| formula | space group | system | theory | remark | result |
|---|---|---|---|---|---|
| TlIrTe2 | No. 164 | - | SG4 | - | E_form -0.22 eV atom⁻¹ |
| LaScNi4In2 | P-6m2 | - | DFT (PBEsol) | without LO-TO splitting | highest Γ-point phonon frequency 246 cm-1 |
| WRuRhPt | Pmmm | - | HSE06 hybrid DFT | - | E_form -0.25 eV atom⁻¹ |
| Mo4C2SiGe | No. 187 | - | HSE06 hybrid DFT | - | calculated bandgap 0.00 eV |
| WPt3 | No. 123 | - | DFT (PBEsol) | - | phonon contribution to the basal-plane electrical resistivity at 300 K 6.689 μΩ-cm; phonon contribution to the c-axis resistivity at 300 K 17.66 μΩ-cm; total EPC strength λ 0.365; electron MFP at 300 K 9.284 nm |
| Ti2MoNbC4 | No. 99 | - | DFT-LDA | - | density of electronic states g(E) within roughly 0.2 eV on either side of the Fermi level 0.366 states/eV per atom |
| TaNb3Mo2C3 | No. 156 | - | r²SCAN+rVV10+SOC | - | calculated bandgap 0.00 eV |
| SrRuIrO6 | P312 | - | HSE06 hybrid DFT | doubtful | highest spin moment of any atom 1.948 μ_B |
| SrCaZnAs2 | No. 36 | - | r2SCAN meta-GGA | - | calculated bandgap 1.10 eV |
| chalcopyrite-type zinc germanium phosphide | - | -0.5% biaxial strain in the (001) plane | PET-OMat-S+D3(BJ) (machine-learned potential) | - | energy relative to the unstrained structure 0.391 meV per atom; mean in-plane stress (negative in compression) -0.658 GPa |
| WMnFeAl | No. 216 | +2% biaxial strain in the (001) plane | r2SCAN meta-GGA | - | density of electronic states g(E) within roughly 0.2 eV on either side of the Fermi level 0.150 states/eV per atom; energy relative to the unstrained structure 15.66 meV per atom; mean in-plane stress (negative in compression) 9.943 GPa; mean Fermi speed 2.141 10⁵ m/s |
| Ba2AgO2F | No. 166 | - | DFT (PBEsol) | - | E_form -2.35 eV atom⁻¹ |
| SrPd5 | No. 191 | - | PET-OMat-S (machine-learned potential) | - | lowest zone-center optical phonon frequency (negative if imaginary) 59.24 cm-1 |
| Zr3NbPd8 | No. 12 | - | BEEF-vdW | - | calculated bandgap 0.00 eV |
| Al4NP2As | No. 25 | - | r²SCAN+D3(BJ)-ATM | doubtful | hole effective mass (harmonic mean over directions) 0.394 mₑ |
| Cu3BiTe4 | No. 12 | - | HISS | - | calculated bandgap 0.00 eV |
| TlInCl2F4 | C2/m | - | r²SCAN+D3(BJ)-ATM | - | volume 17.7 Å³ per atom |
| TiRhCuSn | F-43m | - | DFT (PBEsol) | without LO-TO splitting | highest Γ-point phonon frequency 208 cm-1 |
| MnFe2Rh | No. 139 | - | DFT (PBEsol) | doubtful: the run may have ended in a false, metastable or unconverged electronic or spin state | E_form 0.07 eV atom⁻¹ |
| CaCuP | P63/mmc | - | r2SCAN meta-GGA | - | density of electronic states g(E) within roughly 0.2 eV on either side of the Fermi level 0.087 states/eV per atom; modulus of rigidity (Hill average) 57.03 GPa; Young's modulus (Voigt–Reuss–Hill average) 138.4 GPa; second-order elastic constant C11 198.5 GPa; second-order elastic constant C12 47.18 GPa; second-order elastic constant C13 38.25 GPa |
| NaAg4Br5 | No. 139 | -1.6% biaxial strain in the (001) plane | GFN1-xTB (tight binding) | - | volume 24.4 Å³ per atom |
| TaW4Mo | P-3m1 | - | DFT (PBEsol) | - | lowest zone-center optical phonon frequency (negative if imaginary) 152.1 cm-1; phonon contribution to the basal-plane electrical resistivity at 300 K 4.058 μΩ-cm; phonon contribution to the c-axis resistivity at 300 K 4.377 μΩ-cm; total EPC strength λ 0.208; electron MFP at 300 K 23.09 nm |
| CaAg2In | No. 225 | at 6 GPa | PET-MAD-S 1.6 (machine-learned potential) | without LO-TO splitting | highest Γ-point phonon frequency 227 cm-1 |
| Nb3Mn2Pd | No. 123 | - | r2SCAN meta-GGA | doubtful; without LO-TO splitting | highest Γ-point phonon frequency 287 cm-1 |
| gamma-GeTe | Pnma | +3% biaxial strain in the (001) plane, other dimensions held | r²SCAN+rVV10 | - | energy relative to the unstrained structure 10.34 meV per atom; mean in-plane stress (negative in compression) 1.840 GPa |
| GaBNP | No. 156 | - | HSE06 hybrid DFT | - | calculated bandgap 1.44 eV |
| Mg2ZrIn | No. 123 | - | HSE06 hybrid DFT | - | Θ_D (elastic) 371.9 K |
| Hf4CN | No. 65 | - | r2SCAN meta-GGA | - | density of electronic states g(E) within roughly 0.2 eV on either side of the Fermi level 0.416 states/eV per atom |
| CdZn4S4Se | No. 119 | - | SevenNet-0 (machine-learned potential) | - | volume 22.0 Å³ per atom |
| TaNbAu | P4/nmm | - | HSE06 hybrid DFT | - | volume 17.6 Å³ per atom |
| CsGaH4 | No. 216 | - | WC | - | calculated bandgap 4.78 eV |
| LaAgO2 | No. 194 | - | OFR2 | - | volume 19.0 Å³ per atom |